Q: What does r2SCAN+rVV10 give for the reaction [C3H9O3Si]* + HfCp(NMe2)3 → NMe2* + [C3H9O3Si]Hf(C5H5)(NMe2)2* (HfCp(NMe2)3 = (cyclopentadienyl)tris(dimethylamido)hafnium) at a full inhibitor layer of trimethoxy(phenyl)silane (bound by SiPh(OMe)3 → SiC9H13O3* + ½ H2; 1.3 per nm²) on clean tungsten (110) surface (in-plane cell area 1.48 nm²)?
A: The Bader charge of the reacting W atom at the transition state is 0.15 e, the Bader charge of the reacting O atom at the transition state is -1.37 e, the Bader charge of the reacting Hf atom at the transition state is 2.42 e and the Bader charge of the reacting N atom at the transition state is -1.16 e.